First-principles data

formula	system	theory	remark	result
Si(001)-2×1 with adsorbed H on all spectator sites	band of the Ge-Si stretch of SiH3 bonded to Ge (mixed with the motion of the slab's own bonds; one mode per cell) at the reacting site after the step SiH3CH3(g) → SiH3* + CH3* (at the two atoms of one dimer (bare Si and bare Ge)), in-plane cell area of 2.4 nm²	rev-vdW-DF2	the product may have lower forms	mean length of the stretching bonds 2.386 Å
bare Ge(100), with buckled dimers (p(2×2))	band of the Mo-Ge stretch of Ge bonded to three Ge and Mo (mixed with the motion of the slab's own bonds; one mode per cell) at the reacting site after the step MoO2Cl* → MoO2* + Cl* (earlier: MoO2Cl2 dissociates at its bond to Cl), 1.3 nm² cell	GGA-PBEsol	the product may have lower forms	mean length of the stretching bonds 2.431 Å
hydroxylated α-cristobalite SiO2(101) (single silanols, 4.9 OH/nm²)	band of the O-H stretch of weakly hydrogen-bonded OH bonded to Si (the higher in wavenumber of 2 such; one mode per cell) at the reacting site before the step O-SiMe3* + Sn(NMe2)4 → O-Sn(NMe2)3* + SiMe3(NMe2) (earlier: SiMe3(NMe2) binds at O-H and loses NMe2 as HNMe2), in-plane cell area of 1.6 nm²	rev-vdW-DF2	-	mean length of the stretching bonds 0.976 Å
β-Si3N4(0001) with 6.0 NH2/nm² and 6.0 NH/nm²	band of the antisymmetric N-H stretch of weakly hydrogen-bonded NH2 bonded to Si (one mode per cell) at the reacting site after the step N-H* + Hf(NMe2)4 → N-Hf(NMe2)3* + HNMe2, in-plane cell area of 1.5 nm²	r2SCAN+rVV10	the product may have lower forms	mean length of the stretching bonds 1.011 Å; Cartesian force constant between the bond's two atoms (along the bond) 41.9 eV/Å²; hydrogen-bond length from H to N 2.34 Å
OH-terminated α-Al2O3(0001) with 15.3 bridging OH nm⁻²	band of the O-H stretch of hydrogen-bonded OH bonded to two Al (one mode per cell) at the reacting site after the step Ru(dmbd)(CO)3 → Ru(dmbd)(CO)2* + CO (dmbd = 2,3-dimethylbutadiene), in-plane cell area of 1.4 nm²	r2SCAN+rVV10	the product may have lower forms	mean length of the stretching bonds 0.966 Å; Cartesian force constant between the bond's two atoms (along the bond) 46.2 eV/Å²; hydrogen-bond length from H to C 2.19 Å
(10-10) surface of AlN with one NH2 group bonded to each outermost aluminum and one hydrogen atom to each outermost nitrogen	band of the N-H stretch of NH bonded to three Al (one mode per cell) at the reacting site after the step N-H* + N-Hf(NH2)3* → (N)2Hf(NH2)2* + NH3 (earlier: HfCl4 binds at N-H and loses Cl as HCl, then NH3 replaces the grafted group's Cl with NH2, releasing HCl (three times)), in-plane cell area of 0.9 nm²	GGA-PBEsol	the product may have lower forms	mean length of the stretching bonds 1.037 Å
bare Mo(110)	band of the antisymmetric C-H stretch of CH3 bonded to Mo and Si (2 modes per cell) at the reacting site before the step F* + SiMe3* → SiMe3F (earlier: SiMe3F dissociates at its bond to F), 1.1 nm² cell	rev-vdW-DF2	-	mean length of the stretching bonds 1.102 Å
pristine Ru(0001) slab	band of the symmetric Ru-C stretch of CH2 bonded to C and three Ru (mixed with the skeletal bend at Ru bonded to C and 9 Ru; one mode per cell) at the reacting site before the step Et* → CH2=CH2* + H* (earlier: Et is adsorbed alone), in-plane cell area of 1.0 nm²	rev-vdW-DF2	-	mean length of the stretching bonds 2.209 Å
hydroxylated monoclinic ZrO2(-111), with 4.5 bridging OH per nm²	band of the Hf-Cl stretch of Cl bonded to Hf (one mode per cell) at the reacting site before the step O-H* + O-HfCl3* → (O)2HfCl2* + HCl (earlier: HfCl4 binds at O-H and loses Cl as HCl), 1.3 nm² cell	GGA-PBEsol	-	mean length of the stretching bonds 2.380 Å
bare monoclinic HfO2(-111)	band of the C-H stretch of CH3 bonded to N (the lower in wavenumber of 2 such; one mode per cell) at the reacting site after the step SiMe2(NMe2)2 → SiMe2(NMe2)* + NMe2*, 1.3 nm² cell	GGA-PBEsol	the product may have lower forms	mean length of the stretching bonds 1.103 Å
bare GaN(10-10)	band of the antisymmetric Ga-N stretch of N bonded to three Ga and Hf (the 3rd highest in wavenumber of 3 such; one mode per cell) at the reacting site after the step HfCl4 → HfCl3* + Cl*, in-plane cell area of 1.0 nm²	rev-vdW-DF2	the product may have lower forms	mean length of the stretching bonds 2.003 Å
La2O3(0001) (hexagonal, hydroxylated, 10.0 OH/nm²)	band of the O-H stretch of hydrogen-bonded OH bonded to Hf and two La (one mode per cell) at the reacting site after the step O-H* + HfCl4 → O-HfCl3* + HCl, in-plane cell area of 1.2 nm²	GGA-PBEsol	one of several forms of this termination; the product may have lower forms	mean length of the stretching bonds 1.007 Å
pristine Rh(111) slab	band of the antisymmetric Rh-O stretch of O bonded to C and three Rh (mixed with the skeletal bend at Rh bonded to O and 9 Rh; the higher in wavenumber of 2 such; one mode per cell) at the reacting site before the step OMe* + H* → MeOH (earlier: MeOH dissociates at a bond to H), in-plane cell area of 1.0 nm²	GGA-PBEsol	-	mean length of the stretching bonds 2.095 Å
pristine W(110) slab	band of the Mo-Cl stretch of Cl bonded to Mo (one mode per cell) at the reacting site before the step MoO2Cl* → MoO2* + Cl* (earlier: MoO2Cl2 dissociates at its bond to Cl), in-plane cell area of 1.1 nm²	GGA-PBEsol	other bonds also changed, which the equation doesn't show	mean length of the stretching bonds 2.277 Å
zinc-blende ZnS(110), with one H2S for each top Zn, a third of them split into SH and H	band of the S-H stretch of weakly hydrogen-bonded SH2 bonded to Zn (the higher in wavenumber of 2 such; one mode per cell) at the reacting site before the step S-H* + HfCl4 → S-HfCl3* + HCl, 1.2 nm² cell	r2SCAN+rVV10	-	mean length of the stretching bonds 1.364 Å; Cartesian force constant between the bond's two atoms (along the bond) 21.0 eV/Å²; hydrogen-bond length from H to S 2.51 Å
amorphous InGaZnO4 slab bearing 6.9 OH per square nanometer of surface	band of the O-H stretch of hydrogen-bonded OH bonded to Al and In (one mode per cell) at the reacting site before the step O-AlCl2* + H2O → O-AlCl(OH)* + HCl (earlier: AlCl3 monomer binds at O-H and loses Cl as HCl), in-plane cell area of 1.2 nm²	r2SCAN+rVV10	one small patch, and a learned potential made the glass	mean length of the stretching bonds 0.999 Å; Cartesian force constant between the bond's two atoms (along the bond) 32.6 eV/Å²; hydrogen-bond length from H to O 1.63 Å